With optB88-vdW on rev-vdW-DF2 geometries, we obtain for an ordered monolayer of the amine C18H39N (R-NH2 → RNH2*, R = octadecyl) on clean molybdenum (110) surface (grafting density 4.77 molecules/nm², 1 per simulation cell) (remark: not checked against measurements; noisy by about 0.05 eV) a work function Φ of the uncoated substrate of 4.85 eV.
Calculations on an ordered monolayer of the thiol C10H5F17S (R-SH → RS* + ½ H2, R = 1H,1H,2H,2H-perfluorodecyl) on bare Au(111) (3.43 molecules per nm², 1 per cell) with BEEF-vdW on rev-vdW-DF2 geometries (remark: not checked against measurements; without the herringbone reconstruction) yield a work function Φ of the uncoated substrate of 5.37 eV.
With optB88-vdW on rev-vdW-DF2 geometries, we obtain for an ordered monolayer of the carboxylic acid C7H6O2 (R-COOH → RCOO* + ½ H2, R = phenyl) on bare Ru(0001) (3.97 molecules per nm², 2 per cell) (remark: not checked against measurements; noisy by about 0.05 eV) a work function Φ of the uncoated substrate of 5.32 eV.
Calculations on an ordered monolayer of the thiol C12H23F3S (R-SH → RS* + ½ H2, R = 12,12,12-trifluorododecyl) on clean copper (111) surface (grafting density 4.55 molecules/nm², 1 per simulation cell) with rev-vdW-DF2 (remark: not checked against measurements) yield a work function Φ of the uncoated substrate of 5.08 eV.
With optB88-vdW on rev-vdW-DF2 geometries, we obtain for an ordered monolayer of the thiol C12H23F3S (R-SH → RS* + ½ H2, R = 12,12,12-trifluorododecyl) on clean tungsten (110) surface (grafting density 4.04 molecules/nm², 2 per simulation cell) (remark: not checked against measurements; noisy by about 0.05 eV) a work function Φ of the uncoated substrate of 5.07 eV.
Calculations on an ordered monolayer of the thiol C12H10S (R-SH → RS* + ½ H2, R = biphenyl-4-yl) on bare Ag(111) (3.47 molecules per nm², 1 per cell) with r2SCAN+rVV10 on rev-vdW-DF2 geometries (remark: not checked against measurements) yield a work function Φ of the uncoated substrate of 4.51 eV.